Computed values

[r2SCAN on HSE06 geometries] zinc-blende SiGe [F-43m], P on Si's site next to interstitial H, an ordered alloy, charge +1, spin 1/2, about C3v symmetry, nucleus: Ge with 1 H at 1.85 Å and 3 Si at 2.36 Å, with the most spin (remark: this charge is never the stable one; the isotropic part lacks core polarization): ⁷³Ge Fermi contact hyperfine interaction = -33.1 MHz, ⁷³Ge anisotropic hf coupling A_aniso (A∥ = A_iso + 2A_aniso) = -22.4 MHz
[RPBE at r2SCAN's lattice] beta-Ga2O3 [C2/m], Be on Ga's site next to S on O's site, charge +3, at a 6-fold site of Ga and a 4-fold site of O, C1 but nearly Cs symmetry, local vibrational mode: the 3rd highest of 3 (remark: its lab check passed, but had no case like this; the structure may be metastable in r2SCAN; may lie within the host's longitudinal optical band): harmonic wavenumber = 853 cm⁻¹
[TASK on r2SCAN+rVV10 geometries] hexagonal 2H-MoSe2 (P63/mmc) with Se sites 1.56% occupied by P (5.0×10²⁰ dopants/cm³), non-SOC calculation, bulk layered phase, ordered array of charge-neutral dopants, undoped lattice constants from r2SCAN+rVV10 (remark: not checked against measurements): spectral weight retained by the unfolded band at EF = 57 %, phosphorus admixture in the band at the Fermi energy = 9.7 %, projected weight of the undoped band on the atom to be replaced, at the Fermi surface = 0.5 %
[RPBE//rev-vdW-DF2] decomposition of surface-bound CH4 to surface-bound CH3 and hydrogen adatom on Ir(111): forward activation barrier from the adsorbed reactant = 0.91 eV, transition-state energy relative to the gas-phase reactant = 1.00 eV
[r2SCAN-D4//ωB97X-D3(BJ)] gas-phase ion-pair formation e⁻ + ZnCl2(SMe2) → ZnCl2⁻ + Me2S⁺ + e⁻ (remark: not checked against measurements): Eth (thermochemical, 0 K) = 8.01 eV
[rev-vdW-DF2//r2SCAN+rVV10] LaF3(0001), reaction LaBr* + F* + SiBr4(g) → LaBr2* + SiFBr3(g) at a top La atom (originally bonded to 9 F), surface unit cell of 1.33 nm² (remark: not checked against measurements): reaction energy of the ligand uptake step = -0.61 eV
[r2SCAN+rVV10] bare tungsten(110), reaction MoOCl4 → MoOCl3* + Cl* at a full inhibitor layer of aniline (bound by aniline → C6H6N* + ½ H2; 2.0 per nm²), less one molecule per cell,, 1.48 nm² surface unit cell (remark: not checked against measurements): transition-state energy relative to the separated reactants = -6.69 eV, activation energy Ea referenced to the adsorbed state = 0.24 eV, ΔE, separated reactants → adsorbed products = -7.31 eV
[LAK on r2SCAN geometries] InGaZnO4 in the amorphous phase, O atom (bonded to 1 Ga and 3 Zn; 3.83 Å from the defect) at interstitial H (charge -1; as a hydroxyl; nearest metals Ga at 2.5 Å, Ga at 2.5 Å, Ga at 2.8 Å, Ga at 2.9 Å and In at 3.0 Å) (remark: such values missed their lab check; a learned potential made the glass; metals trap two of the electrons, and in HSE06 such forms are almost never as stable as charge +1; includes a lasting rearrangement of the glass; the sign means little, as η is near 1): ¹⁷O quadrupolar coupling constant C_Q = -2.78 MHz
[harmonic transition-state theory on rev-vdW-DF2] SiH4* dissociation to SiH3* + H* over Br-precovered (8.8 nm⁻²), Si-terminated C54-TiSi2(111), 1.36 nm² surface supercell (remark: this method missed its lab check on clean surfaces' barriers; the surface itself rearranges; an adsorbed state may be short-lived; the layer has a lower arrangement that the search missed; the barrier may be too high, as the path starts above the reactants' lowest state; counts from the reactant's rearranged layer; the top may be too high, as its layer is in a higher form than the reactant's; the search may have missed a lower arrangement of the layer; may include a further rebuilding of the surface; the layer is metastable): log10 of the backward rate constant in site⁻¹ s⁻¹ at 300 °C and unit coverages = 4.2
[r2SCAN+rVV10] Cl-saturated Si(100)-2×1 (two Cl per dimer, one on each Si), band of the Si-Cl stretch of Cl bonded to Si (mixed with the motion of the slab's own bonds; the lower in wavenumber of 2 such; 7 modes per cell), 1.2 nm² supercell: mean harmonic wavenumber weighted by IR intensity = 549 cm⁻¹
[RPBE] diffusion of the Al self-interstitial along the metastable form of the coincidence interface of NiAl(110) with N-terminated wurtzite AlN(000-1), coincidence-site match of 8:11 surface cells, θ = 12.4°, AlN strain 3.7%, -2.7% (remark: the same calculation in r2SCAN missed its lab check; an idealized interface; the defect's lowest form includes an antisite, and might come apart; a path might leave an antisite behind; the clean interface may be only metastable): Em along [1-10] = 1.42 eV
[binary-encounter-Bethe (BEB) theory on Hartree-Fock orbitals with an ωB97M-V threshold] gaseous TMDSO, name: 1,1,3,3-tetramethyldisiloxane (remark: not checked against measurements): 12 eV total electron ionisation (EI) cross-section = 0.266 Å², 15 eV total electron ionisation (EI) cross-section = 1.62 Å², 20 eV total electron ionisation (EI) cross-section = 6.09 Å², 30 eV total electron ionisation (EI) cross-section = 12.7 Å², 50 eV total electron ionisation (EI) cross-section = 18.1 Å², 70 eV total electron ionisation (EI) cross-section = 19.2 Å²